formula & case & theory & remark & result \\
\hline
amorphous mixed oxide of indium, gallium and zinc in the atomic proportions 1:2:1 & O atom (bonded to 3 Ga; 2.96 Å from the defect) at interstitial H (charge -1; as a hydroxyl; nearest metals Ga at 2.4 Å, In at 2.5 Å, Ga at 3.0 Å, In at 3.3 Å and Ga at 3.3 Å) & HSE06 on r2SCAN geometries & such values missed their lab check; a learned potential made the glass; metals trap two of the electrons, and in HSE06 such forms are almost never as stable as charge +1; includes a lasting rearrangement of the glass & quadrupole coupling C_Q of ¹⁷O 5.87 MHz \\
amorphous InGaZnO$_4$ (a-InGaZnO$_4$) & O atom (bonded to 2 In, 1 Ga and 1 Zn; 3.81 Å from the defect) at interstitial H (charge -1; as a hydroxyl; nearest metals Ga at 2.3 Å, Ga at 2.4 Å, Ga at 2.7 Å, Zn at 2.7 Å and Zn at 2.7 Å) & HSE06 on r2SCAN geometries & such values missed their lab check; a learned potential made the glass; the structure isn't a minimum in HSE06; it may ionize in a larger cell; metals trap two of the electrons, and in HSE06 such forms are almost never as stable as charge +1; includes a lasting rearrangement of the glass & quadrupole coupling C_Q of ¹⁷O -3.35 MHz \\
amorphous mixed oxide of indium, gallium and zinc in the atomic proportions 4:1:1 & O atom (bonded to 3 In; to 4 In without the defect; 2.37 Å from the defect) at an O vacancy holding two H (charge +2; as one H on metal and a hydroxyl; the missing O was bonded to 4 In; nearest metals In at 2.1 Å, In at 2.2 Å, In at 2.3 Å, In at 2.7 Å and In at 3.6 Å) & LAK on r2SCAN geometries & such values missed their lab check; a learned potential made the glass; includes a lasting rearrangement of the glass & quadrupole coupling C_Q of ¹⁷O 2.56 MHz \\
amorphous In-Ga oxide (In:Ga = 3:1) & O atom (bonded to 3 In and 1 Ga; to 2 In and 1 Ga without the defect; 2.82 Å from the defect) at interstitial H (charge +1; as a hydroxyl; nearest metals In at 2.5 Å, In at 2.7 Å, In at 2.7 Å, Ga at 2.8 Å and Ga at 2.9 Å) & HSE06 on r2SCAN geometries & such values missed their lab check; a learned potential made the glass; includes a lasting rearrangement of the glass & quadrupole coupling C_Q of ¹⁷O 2.92 MHz \\
amorphous mixed oxide of indium, gallium and zinc in the atomic proportions 1:3:6 & O atom (bonded to 1 Ga and 2 Zn; 2.77 Å from the defect) at interstitial H (charge -1; as H on metal; nearest metals Zn at 1.6 Å, Zn at 1.7 Å, Ga at 2.3 Å, Zn at 2.9 Å and Zn at 3.0 Å) & LAK on r2SCAN geometries & such values missed their lab check; a learned potential made the glass; usually not the lowest form at this charge & quadrupole coupling C_Q of ¹⁷O 4.56 MHz \\
amorphous mixed oxide of indium, gallium and zinc in the atomic proportions 2:3:1 & O atom (bonded to 2 Ga and 1 Zn at 1.83 to 2.24 Å), defect-free, melt-quenched sample 2 & r2SCAN meta-GGA & such values missed their lab check; a learned potential made the glass & quadrupole coupling C_Q of ¹⁷O 4.96 MHz; field-gradient asymmetry η 0.71 \\
amorphous mixed oxide of indium, gallium and zinc in the atomic proportions 3:1:1 & O atom (bonded to 4 In; 3.49 Å from the defect) at an O vacancy holding two H (charge +2; as one H on metal and a hydroxyl; the missing O was bonded to 3 In; nearest metals In at 1.8 Å, In at 2.5 Å, In at 2.7 Å, Zn at 3.3 Å and In at 3.5 Å) & LAK on r2SCAN geometries & such values missed their lab check; a learned potential made the glass & quadrupole coupling C_Q of ¹⁷O -2.36 MHz \\
amorphous mixed oxide of indium, gallium and zinc in the atomic proportions 4:2:3 & O atom (bonded to 1 In, 1 Ga and 1 Zn; 2.22 Å from the defect) at interstitial H (charge +1; as a hydroxyl; nearest metals In at 2.6 Å, In at 2.7 Å, Zn at 2.9 Å, In at 3.2 Å and In at 3.3 Å) & r2SCAN meta-GGA & such values missed their lab check; a learned potential made the glass; the sign means little, as η is near 1 & quadrupole coupling C_Q of ¹⁷O 3.68 MHz; field-gradient asymmetry η 0.99 \\
amorphous In$_2$O$_3$ (a-In$_2$O$_3$) & O atom (bonded to 4 In; 3.48 Å from the defect) at interstitial H (charge -1; as H on metal; nearest metals In at 1.9 Å, In at 1.9 Å, In at 2.7 Å, In at 2.7 Å and In at 3.4 Å) & r2SCAN meta-GGA & such values missed their lab check; a learned potential made the glass; usually not the lowest form at this charge; includes a lasting rearrangement of the glass & quadrupole coupling C_Q of ¹⁷O -2.69 MHz; field-gradient asymmetry η 0.57 \\
amorphous In-Zn oxide (In:Zn = 1:3) & O atom (bonded to 1 In and 3 Zn; 2.82 Å from the defect) at interstitial H (charge -1; as a hydroxyl; nearest metals In at 2.4 Å, Zn at 2.5 Å, Zn at 2.6 Å, Zn at 2.8 Å and Zn at 2.9 Å) & LAK on r2SCAN geometries & such values missed their lab check; a learned potential made the glass; it may ionize in a larger cell; metals trap two of the electrons, and in HSE06 such forms are almost never as stable as charge +1; includes a lasting rearrangement of the glass & quadrupole coupling C_Q of ¹⁷O 1.21 MHz \\
amorphous mixed oxide of indium, gallium and zinc in the atomic proportions 2:1:1 & O atom (bonded to 3 In and 1 Ga; 2.92 Å from the defect) at interstitial H (charge -1; as a hydroxyl; nearest metals Zn at 2.3 Å, In at 2.6 Å, In at 2.7 Å, In at 3.0 Å and In at 3.0 Å) & HSE06 on r2SCAN geometries & such values missed their lab check; a learned potential made the glass; it may ionize in a larger cell; metals trap two of the electrons, and in HSE06 such forms are almost never as stable as charge +1 & quadrupole coupling C_Q of ¹⁷O -2.32 MHz \\
amorphous mixed oxide of indium, gallium and zinc in the atomic proportions 5:1:6 & O atom (bonded to 1 In, 1 Ga and 2 Zn; 2.85 Å from the defect) at interstitial H (charge -1; as H on metal; nearest metals Zn at 1.7 Å, Zn at 1.8 Å, Zn at 2.7 Å, Zn at 3.1 Å and Zn at 3.2 Å) & LAK on r2SCAN geometries & such values missed their lab check; a learned potential made the glass; usually not the lowest form at this charge & quadrupole coupling C_Q of ¹⁷O 3.14 MHz \\
amorphous mixed oxide of indium, gallium and zinc in the atomic proportions 2:1:2 & O atom (bonded to 1 In, 1 Ga and 1 Zn at 1.86 to 2.18 Å), defect-free, melt-quenched sample 4 & HSE06 on r2SCAN geometries & such values missed their lab check; a learned potential made the glass & quadrupole coupling C_Q of ¹⁷O 4.83 MHz \\
amorphous mixed oxide of indium, gallium and zinc in the atomic proportions 2:2:1 & O atom (bonded to 3 In and 1 Ga; 2.67 Å from the defect) at interstitial H (charge -1; as H on metal; nearest metals In at 1.8 Å, In at 2.1 Å, Ga at 3.3 Å, Zn at 3.4 Å and In at 3.6 Å) & LAK on r2SCAN geometries & such values missed their lab check; a learned potential made the glass; usually not the lowest form at this charge; the sign means little, as η is near 1 & quadrupole coupling C_Q of ¹⁷O -1.93 MHz \\
amorphous mixed oxide of indium, gallium and zinc in the atomic proportions 1:1:2 & O atom (bonded to 2 In and 1 Zn; to 2 In and 2 Zn without the defect; 1.64 Å from the defect) at interstitial H (charge -1; as a hydroxyl; nearest metals In at 2.5 Å, In at 2.6 Å, Zn at 2.6 Å, Zn at 2.8 Å and In at 2.9 Å) & LAK on r2SCAN geometries & such values missed their lab check; a learned potential made the glass; metals trap two of the electrons, and in HSE06 such forms are almost never as stable as charge +1 & quadrupole coupling C_Q of ¹⁷O -3.16 MHz \\
amorphous mixed oxide of indium, gallium and zinc in the atomic proportions 5:1:3 & O atom (bonded to 2 In and 1 Zn; 3.91 Å from the defect) at interstitial H (charge -1; as H on metal; nearest metals In at 2.0 Å, In at 2.0 Å, Zn at 2.4 Å, Zn at 2.8 Å and In at 3.6 Å) & r2SCAN meta-GGA & such values missed their lab check; a learned potential made the glass; usually not the lowest form at this charge & quadrupole coupling C_Q of ¹⁷O 3.77 MHz; field-gradient asymmetry η 0.20 \\
amorphous Ga-Zn-O with Ga:Zn = 5:1 & O atom (bonded to 2 Ga; 3.75 Å from the defect) at interstitial H (charge +1; as a hydroxyl; nearest metals Ga at 2.5 Å, Zn at 2.6 Å, Ga at 2.8 Å, Ga at 3.4 Å and Zn at 3.5 Å) & r2SCAN meta-GGA & such values missed their lab check; a learned potential made the glass; includes a lasting rearrangement of the glass & quadrupole coupling C_Q of ¹⁷O -5.12 MHz; field-gradient asymmetry η 0.79 \\
amorphous In-Ga-O with In:Ga = 1:1 & O atom (bonded to 4 In; 2.68 Å from the defect) at an O vacancy holding one H (charge +1; as H on metal; the missing O was bonded to 1 In and 2 Ga; nearest metals Ga at 1.8 Å, In at 2.0 Å, Ga at 2.7 Å, Ga at 3.0 Å and In at 3.2 Å) & LAK on r2SCAN geometries & such values missed their lab check; a learned potential made the glass & quadrupole coupling C_Q of ¹⁷O 1.79 MHz \\
amorphous mixed oxide of indium, gallium and zinc in the atomic proportions 1:3:2 & O atom (bonded to 1 In, 1 Ga and 1 Zn at 1.81 to 2.17 Å), defect-free, melt-quenched sample 1 & r2SCAN with semicore states & such values missed their lab check; a learned potential made the glass & quadrupole coupling C_Q of ¹⁷O 4.86 MHz \\
amorphous In-Ga-Zn oxide (In:Ga:Zn = 10:1:1) & O atom (bonded to 3 In; 2.86 Å from the defect) at an O vacancy holding one H (charge +1; as H on metal; the missing O was bonded to 4 In; nearest metals In at 2.2 Å, In at 2.2 Å, In at 2.5 Å, In at 3.1 Å and Zn at 3.4 Å) & LAK on r2SCAN geometries & such values missed their lab check; a learned potential made the glass & quadrupole coupling C_Q of ¹⁷O 4.72 MHz \\
amorphous mixed oxide of indium, gallium and zinc in the atomic proportions 3:1:2 & O atom (bonded to 3 In and 1 Zn; 3.40 Å from the defect) at an O vacancy holding one H (charge +1; as H on metal; the missing O was bonded to 3 In; nearest metals In at 2.0 Å, In at 2.0 Å, In at 2.2 Å, Ga at 3.5 Å and Zn at 3.7 Å) & r2SCAN meta-GGA & such values missed their lab check; a learned potential made the glass & quadrupole coupling C_Q of ¹⁷O 1.21 MHz; field-gradient asymmetry η 0.89 \\
amorphous In-Zn-O with In:Zn = 1:2 & O atom (bonded to 1 In and 3 Zn at 1.99 to 2.20 Å) (the higher in coupling of 2 such), defect-free, melt-quenched sample 1 & r2SCAN with semicore states & such values missed their lab check; a learned potential made the glass; the sign means little, as η is near 1 & quadrupole coupling C_Q of ¹⁷O 2.53 MHz \\
amorphous In-Zn-O with In:Zn = 1:1 & O atom (bonded to 3 In and 1 Zn; 2.63 Å from the defect) at an O vacancy holding two H (charge +2; as one H on metal and a hydroxyl; the missing O was bonded to 4 In; nearest metals In at 1.9 Å, In at 2.2 Å, In at 2.3 Å, In at 2.3 Å and Zn at 3.5 Å) & r2SCAN meta-GGA & such values missed their lab check; a learned potential made the glass; the sign means little, as η is near 1 & quadrupole coupling C_Q of ¹⁷O -1.24 MHz; field-gradient asymmetry η 0.90 \\
amorphous In-Ga-O with In:Ga = 2:1 & O atom (bonded to 4 In at 2.08 to 2.55 Å), defect-free, melt-quenched sample 1 & LAK on r2SCAN geometries & such values missed their lab check; a learned potential made the glass & quadrupole coupling C_Q of ¹⁷O -1.30 MHz \\